DFT results

formula & symmetry & system & method & remark & result \\
\hline
PdSi/CdSe (10-10) interface & - & - & r²SCAN with HSE06 band edges & this method failed a lab check: a barrier's change between two contacts on one III–V crystal; this method failed a lab check: a barrier's change between two nitrides or other such compounds on Si or Ge & n-type Schottky barrier 0.0654 eV; p-type Schottky barrier 1.35 eV \\
fcc Au (100)/cubic Ge (111) interface, lattice match 4 & - & - & r²SCAN+rVV10 & - & shortest film–substrate distance 2.48 Å; dipole-induced potential shift at the interface 0.264 eV \\
Sn (100)/Li2CO3 (001) & - & - & r²SCAN+rVV10 with HSE06 band edges & - & n-type Schottky barrier 3.77 eV \\
cubic Fe (110)/cubic GaAs (110) interface & - & - & r²SCAN+rVV10 & - & shortest film–substrate distance 2.40 Å; dipole-induced potential shift at the interface 0.656 eV \\
cubic SrO (100)/orthorhombic Sc2S3 (001) interface & - & - & r²SCAN+rVV10 & - & interfacial work of separation 0.961 J m⁻²; shortest film–substrate distance 2.00 Å; dipole-induced potential shift at the interface -2.44 eV \\
trigonal ZrTe2 (0001)/cubic HfW2 (111) interface & - & - & r²SCAN+rVV10 & - & interfacial work of separation 2.03 J m⁻²; shortest film–substrate distance 2.63 Å; contact potential 1.32 eV \\
cubic Si (111) deposited on cubic BaF2 (111) & - & - & r²SCAN+rVV10 with HSE06 band edges & - & valence band lineup (film measured from the substrate) 6.31 eV; conduction band lineup (film measured from the substrate) -1.41 eV \\
L-Mg2NF (001) contacted by fcc Pb (111) & - & - & r²SCAN+rVV10 with HSE06 band edges & this method failed a lab check: a barrier's change between two metals on one substrate & n-type Schottky barrier 1.35 eV; p-type Schottky barrier 2.33 eV \\
Si0.1875Ge0.8125/Ge heterostructure on Ge(110) & - & - & HSE06 + spin-orbit coupling & - & conduction band lineup (second layer measured from the first layer) 0.0402 eV; valence band lineup (first layer measured from the second layer) -0.128 eV; calculated energy gap of the first layer 0.804 eV; calculated energy gap of the second layer 0.716 eV \\
Pd (111)/Li2CO3 (001) & - & - & r²SCAN+rVV10 with HSE06 band edges & - & n-type Schottky barrier 4.48 eV \\
Nb4V2Si5 & Ibam & - & phonons alone in r²SCAN, at 300 K & - & electronic mean free path ℓ at T = 300 K calculated with r²SCAN 2.7 nm \\
trigonal Ho2O2Se (0001)/orthorhombic Ta3N5 (001) interface & - & - & r²SCAN+rVV10 & - & interfacial work of separation 1.99 J m⁻²; shortest film–substrate distance 1.94 Å; dipole-induced potential shift at the interface 0.164 eV \\
Pm-3m ScPt3(110) on R-3m KTbS2(10-14) & - & - & r²SCAN+rVV10 & this method failed a lab check: work of separation & interfacial work of separation 1.93 J m⁻² \\
CNb2P MAX phase & - & - & r²SCAN & - & rigidity modulus 148 GPa; E 366 GPa \\
trigonal CaMg2Bi2 (10-11) deposited on tetragonal InGaSb2 (001) [zincblende (100)] & - & - & r²SCAN+rVV10 with HSE06 band edges & - & valence band lineup (film measured from the substrate) 0.252 eV; conduction band lineup (film measured from the substrate) 0.710 eV \\
tetragonal CuAl2 (211)/cubic CoSi (110) interface & - & - & r²SCAN+rVV10 & - & interfacial work of separation 2.63 J m⁻²; shortest film–substrate distance 2.33 Å; contact potential -0.862 eV \\
InP/Hg0.125Cd0.75Mg0.125S heterostructure on InP(110) & - & - & HSE06 + spin-orbit coupling & - & valence band lineup (first layer measured from the second layer) 0.861 eV; calculated energy gap of the first layer 1.38 eV; calculated energy gap of the second layer 2.02 eV \\
Au4Cr & I4/m & - & r²SCAN & - & rigidity modulus 38 GPa; E 104 GPa \\
In0.3125Ga0.6875As0.75Sb0.25/InAs heterostructure on GaSb(001) & - & - & HSE06 + spin-orbit coupling & - & conduction band lineup (second layer measured from the first layer) -0.172 eV; valence band lineup (first layer measured from the second layer) 0.352 eV; calculated energy gap of the first layer 0.0826 eV; calculated energy gap of the second layer 0.263 eV \\
fcc Cu (111)/orthorhombic Ag5SbS4 (010) interface & - & - & r²SCAN+rVV10 & this method failed a lab check: work of separation & interfacial work of separation 1.55 J m⁻² \\
tetragonal NbP (101)/defect chalcopyrite ZnIn2Se4 (100) interface & - & - & r²SCAN+rVV10 & this method failed a lab check: work of separation & interfacial work of separation 1.50 J m⁻² \\
Pmc21 ScAlN2(110) [wurtzite (10-10)] on F-43m BeTe(110) & - & - & r²SCAN+rVV10 with HSE06 band edges & - & valence band lineup (film measured from the substrate) -2.33 eV; conduction band lineup (film measured from the substrate) -0.509 eV \\
Sb2Te3/GaS vdW heterojunction & - & - & r²SCAN+rVV10 with HSE06 band edges & - & conduction band lineup (top layer measured from the bottom layer) -0.951 eV \\
cubic ZnGa2O4 (110)/pyrite-type PtAs2 (110) interface, lattice match 2 & - & - & r²SCAN+rVV10 & - & interfacial work of separation 1.32 J m⁻²; shortest film–substrate distance 2.07 Å; dipole-induced potential shift at the interface 0.684 eV \\
Pnma Ca2Sn(101) on Pna21 MgGeN2(120) & - & - & r²SCAN+rVV10 & - & interfacial work of separation 2.04 J m⁻²; shortest film–substrate distance 2.37 Å; dipole-induced potential shift at the interface -0.936 eV \\
Mg/amorphous HfO2 interface & - & - & r²SCAN & a learned potential made the glass; this method failed a lab check: effective work function on HfO₂ & effective work function (EWF) 3.23 eV \\
LaSi/Ga2AsP (110) interface & - & - & r²SCAN & - & interfacial energy σ -0.462 J m⁻² \\
hexagonal BeO (11-20)/half-Heusler YPtSb (110) interface & - & - & r²SCAN+rVV10 & - & interfacial work of separation 0.640 J m⁻²; shortest film–substrate distance 2.54 Å; dipole-induced potential shift at the interface -0.332 eV \\
orthorhombic PdF4 (100)/trigonal SiO2 (10-10) interface, lattice match 2 & - & - & r²SCAN+rVV10 & - & shortest film–substrate distance 1.57 Å \\
B2HfTa & Amm2 & partner: sapphire(0001), face: (1 1 0) & r²SCAN & - & interfacial work of adhesion to the α-alumina (0001) surface, computed with r2SCAN 2.29 J m⁻² \\
L12 ScRh3 (111)/cubic HoTl (111) interface & - & - & r²SCAN+rVV10 & - & interfacial work of separation 3.33 J m⁻²; shortest film–substrate distance 2.74 Å; contact potential 0.166 eV \\
Im-3m Nb(100) on Pnma Cs2S(001), fit 4 & - & - & r²SCAN+rVV10 with HSE06 band edges & this method failed a lab check: a barrier's change between two metals on one substrate & n-type Schottky barrier 0.575 eV; p-type Schottky barrier 2.64 eV \\